Calculated properties

With r²SCAN, we obtain for Mo2IrPt (Pmmm) a reflectance at a wavelength of 450 nm of 62 %, a reflectance at a wavelength of 550 nm of 64 %, a reflectance at a wavelength of 633 nm of 64 % and a reflectance at a wavelength of 650 nm of 65 %. With r²SCAN, we obtain for MoW₄V (C2/m) a reflectance at a wavelength of 450 nm of 54 %, a reflectance at a wavelength of 550 nm of 55 %, a reflectance at a wavelength of 633 nm of 59 % and a reflectance at a wavelength of 650 nm of 59 %. Calculations on GaHf₅Sb₃ (P6₃/mcm) with r²SCAN yield a reflectance at a wavelength of 450 nm of 46 %, a reflectance at a wavelength of 550 nm of 54 %, a reflectance at a wavelength of 633 nm of 56 % and a reflectance at a wavelength of 650 nm of 57 %. With r²SCAN, we obtain for MoCrRuPt (Pmmm) a reflectance at a wavelength of 450 nm of 64 %, a reflectance at a wavelength of 550 nm of 65 %, a reflectance at a wavelength of 633 nm of 66 % and a reflectance at a wavelength of 650 nm of 66 %.